Compound; Space group; Case; Theory; Remark; Result
Y4PdNi; C2/c, no. 15; (001) face, 7.7 Å film; DFT-PBEsol; -; mean density of states in a window of roughly ±0.2 eV centred on E_F 1.258 states/eV per atom
BaNi3P2; C2/m, no. 12; (100) face, 19.8 Å film; SevenNet-0 (machine-learned potential); -; E_surf 0.92 J/m2
Cd6SSe2Te3; C222; neutral Cd vacancy (next to 2 Se and 2 Te), 24-atom cell; DFT-r2SCAN; -; "mean outward NN displacement Δr around the defect -0.350 Å; maximum displacement of a host atom from its unrelaxed position 0.853 Å"
Ca3ZnAl3Ge2; P-62m, no. 189; -; DFT-PBEsol; -; "mean density of states in a window of roughly ±0.2 eV centred on E_F 0.347 states/eV per atom; arithmetic mean of the Voigt and Reuss shear moduli 43.25 GPa; Hill-averaged Young's modulus 105.0 GPa; C11 108.3 GPa; C12 41.09 GPa; C13 33.69 GPa"
W3RuIr2; P4/mmm; -; DFT-PBEsol; -; "C33 570.3 GPa; C44 216.4 GPa; VRH Poisson's ratio 0.278; polycrystalline longitudinal sound velocity 5.526 km s⁻¹; transverse sound velocity v_t of the polycrystalline aggregate 3.067 km s⁻¹; Debye temperature from elastic constants 415.5 K"
AgZn2AlSe4; Fmm2, no. 42; -; DFT-HSE06; -; reciprocal of the direction-averaged inverse hole effective mass 0.414 m_0
Mn2Zr2CGe2; I4/mmm, no. 139; -; DFT-PBEsol; -; magnetization M 0.30 μB/atom
In2ZrF6; C2/m; (010) surface, 3.9 Å film; BEEF-vdW; doubtful: it includes the strain energy of another functional's geometry; E_surf 0.20 J/m2